Calculated properties

r2SCAN+rVV10 run on trigonal SbSe6Te2 (space group P-31m) finished: formation energy per atom = -0.06 eV per atom
AMSET without the carriers' screening of phonons (r2SCAN's bands fitted to HSE06's, with spin-orbit coupling) run on tetragonal GeHg2Se4 (space group I-4) finished: fraction of electron scattering due to polar phonons in the pure crystal at 600 K = 97 %, n-type power factor anisotropy at 600 K (AMSET, best-axis peak over worst-axis value at the same doping) = 1.2, AMSET power factor at 600 K and optimal electron doping along the most favourable axis = 3.7 μW/(cm K²), σ (AMSET, ne = 10¹⁹ cm⁻³, T = 600 K) = 176 S/cm, electron mobility at n = 10¹⁹ cm⁻³ and 600 K (AMSET) = 110 cm² V⁻¹ s⁻¹
DFT-r2SCAN run on tetragonal LaMoO4 (space group I4_1/a) finished: volumetric mass density = 5.81 g/cm³, E_compound − E_competing phases = 41 meV atom⁻¹, E_coh = 6.36 eV per atom
DFT-r2SCAN run on orthorhombic HfReTa (112) (space group Imma) finished: E_surf = 3.09 J/m^2
DFT-r2SCAN run on α-Al3Y (20-21) finished: E_surf = 1.31 J/m^2
r2SCAN+DMFT at 600 K with a fixed double counting run on tetragonal B2Co5Hf2Mn (space group P4/mbm) finished: visible light transmittance of a 10 nm metal film (DMFT) = 18 %, energy gap of the paramagnetic phase in the DMFT optical-response calculation = 0.0 eV, ratio of DMFT to DFT optical spectral weight up to 0.5 eV = 65 %, absorption coefficient at a wavelength of 5000 nm from dynamical mean-field theory = 22.6 per μm, DMFT reflectance at 5000 nm = 78 %, flat-surface solar absorptivity calculated by DMFT = 41.9 %
r2SCAN+rVV10 run on tetragonal Be2HgSe4Zn (space group I-42m) finished: max. principal κL (300 K, BTE, r2SCAN) = 5.51 W m-1 K-1, phonon thermal conductivity at 50 nm grain size normalized to the bulk value (r2SCAN with dispersion, 300 K) = 49.8 %
DFT-r2SCAN run on tetragonal Si3V5 (111) finished: E_surf = 2.59 J/m^2
DFT-r2SCAN run on orthorhombic O6Sc2Se (space group P2_12_12_1) finished: magnetization M = 0.00 μ_B/atom
HSE06 with spin-orbit coupling run on monoclinic O6Se2Ti (space group P2_1/c) finished: difference between the direct and fundamental band gaps (HSE06+SOC) = 0.09 eV, HSE06 energy gap without minus with spin-orbit interaction = 0.00 eV
r2SCAN with independent particles and HSE06's gap, at long wavelengths run on monoclinic Ag2HgS3SeSi (space group Cm), gap: HSE06, wavelength: 589, thickness: 500 finished: zero-frequency IPA refractive index n(0) = 2.582, IPA birefringence Δn(0) in the static limit = 0.091
DFT-r2SCAN run on orthorhombic Ce4FN3 (010) (space group Cmmm) finished: E_surf = 0.94 J/m^2
Boltzmann equation in r2SCAN run on La2O7Sn2 pyrochlore finished: off-diagonal fraction κOD/κL at room temperature (BTE, r2SCAN) = 6.00 %, ratio of largest to smallest principal lattice thermal conductivity at room temperature from the phonon Boltzmann equation at the r²SCAN level = 1.00, worst-direction phonon thermal conductivity kph at room temperature (Boltzmann transport, r2SCAN) = 7.32 W m-1 K-1, mean phonon Γ/ω at room temperature (r2SCAN BTE) = 2.10 %, isotropic average of the lattice thermal conductivity tensor at room temperature (Boltzmann transport, r2SCAN meta-GGA) = 7.32 W m-1 K-1, r2SCAN orientationally averaged lattice thermal conductivity κ_lat for 20 nm grains at room temperature = 2.36 W m-1 K-1
DFT-r2SCAN run on monoclinic La2S3 (space group P2_1/m) finished: formation energy per atom = -2.48 eV per atom; vs experiment: La2S3 (phase not stated): formation enthalpy -289 kcal/mol (298 K)
r2SCAN+rVV10 run on tetragonal BiCaTl2 (space group P4/mmm) finished: formation energy per atom = -0.45 eV per atom
HSE06, of the electrons alone, at long wavelengths run on defect chalcopyrite In2Te4Zn finished: birefringence magnitude = 0.004, real part of the refractive index = 2.826
DFT-r2SCAN run on orthorhombic BFMg2O3 (space group Pnma) finished: shear modulus = 65 GPa, elastic modulus = 167 GPa
DFT-HSE06 run on rhombohedral Bi3SbTe6 (space group R-3m) finished: computed smallest direct gap = 0.71 eV
HSE06+D3 run on orthorhombic Cu2GeSeTe2 (space group Cmc2_1) finished: V/N = 24.0 A^3/atom
DFT-r2SCAN run on α-ThSi2-type Ge2La (110) finished: work function φ = 3.50 eV
DFT-r2SCAN run on rhombohedral Rh3SnSr2 (space group R-3m) finished: √⟨v_F²⟩ = 4.60 10⁵ m/s, plasma energy along the a direction = 3.51 eV, b-axis plasma frequency = 3.51 eV, ħω_p,c = 4.51 eV
r2SCAN+rVV10 run on In6MoO12 (space group R-3) finished: maximum acousto-optic figure of merit M2 for longitudinal waves = 0.70 10⁻¹⁵ s³/kg, highest value of the Brillouin figure n⁷p²/(ρv) = 59.5 10⁻⁹ m² s/kg, mean refractive index change per unit pressure = -1.74 10⁻³ per GPa, highest photoelastic stress coefficient = 6.22 per TPa
DFT-r2SCAN run on TiPd2Al3 (space group P4/mmm) finished: electron-phonon resistivity at 300 K = 17.8 μΩ cm
HSE06+D3 run on Sn2Te3 (space group Pnma) finished: formation energy per atom = -0.20 eV per atom